Formula & Space group & Case & Theory & Remark & Result & observed \\
\hline
Hf$_4$SSe$_7$ & Pm, monoclinic & neutral Hf interstitial ($\mathrm{Hf_{i}}$), 24-atom cell, from the pure elements & rVV10 & doubtful & formation energy -0.8 eV & - \\
Zn3CdSn4As6Sb2 & P1 & - & PET-MAD-S 1.6+D3(BJ) (machine-learned potential) & - & formation energy -0.2 eV per atom & - \\
Sb2STe2 & P2/m & - & PET-OMAD-S+D3(BJ) (machine-learned potential) & - & wavenumber of the lowest-lying optical phonon at the Brillouin zone centre (negative if imaginary) 42.76 1/cm & - \\
Cd$_4$Zn$_6$SeS$_3$Te$_6$ & Cm, monoclinic & - & DFT (PBEsol) & - & energy of mixing ΔE$_{mix}$ (reference states: Cd$_2$Zn$_3$S$_2$Te$_3$ and Cd$_2$Zn$_3$Se$_2$Te$_3$, both in space group R3m) -5.117 meV per atom & - \\
CdI2-type HfS$_2$ & - & - & r2SCAN+D3(BJ) & - & computed widest gap in the density of states around E$_F$ 1.402 eV; computed energy separation between the highest filled and lowest empty states 1.402 eV & band gap = 1.9 eV \\
Ti2CuAl4 & R3m & - & EAM (force field) & - & elastic stiffness constant C$_{44}$ 20.43 GPa; Hill-averaged Poisson ratio 0.338; polycrystalline longitudinal sound velocity 5.212 km s⁻¹; S-wave velocity of the polycrystalline material 2.581 km s⁻¹; elastic Debye temperature θ$_D$ 338.8 K & - \\
SrPdZnGa & R3m & neutral Pd-on-Ga antisite, 32-atom cell, from the pure elements & MACE-MPA-0 (machine-learned potential) & - & formation energy -0.2 eV & - \\
LaRhGa & - & (10$\bar{1}$0)-cut slab, about 12 Å thick (on the ordered crystal's own axes) & HSE12s & - & density of states N(E) averaged over approximately E$_F$ ± 0.2 eV 0.621 states/eV per atom & - \\